h-BN [P63/mmc], C on B's site next to a vacancy of B, at the measured lattice, charge -1, Cs symmetry
functional: HSE06 hybrid DFT
minimum C-N bond distance at the defect site: 1.269 angstrom